NiO12Re2Sr4 in R-3m; r2SCAN+U; Bader volume averaged over Sr sites 15.7 Å³; Bader volume averaged over Ni sites 8.2 Å³; Bader volume averaged over Re sites 8.4 Å³; Bader volume averaged over O sites 12.3 Å³
Al2Rb2Sb3 in C2/m; HSE06; calculated SOC-corrected band gap 0.00 eV
C10H40Mn2N10S6Sn2 in P-1; r2SCAN+rVV10; mean atomic volume 10.4 Å³ per atom
Bi4CaS7 in Cm; r2SCAN+rVV10; hydrostatic pressure coefficient of the energy gap -29.2 meV/GPa; calculated dE_g/d ln V 1.05 eV; calculated slope of the minimum direct gap vs. ln(V/V_0) 1.42 eV; inverse volume compressibility 35.9 GPa